Computed values

r2SCAN+rVV10 run on AlN(10-10) surface with each top-layer Al capped by one NH2 and each top-layer N by one H, band of the antisymmetric N-H stretch of hydrogen-bonded NH2 bonded to Al (one mode per cell) at the reacting site after the step N-H* + Hf(NMe2)4 → N-Hf(NMe2)3* + HNMe2, 0.9 nm² cell (remark: the product may have lower forms) finished: length of the H···C hydrogen bond = 2.60 Å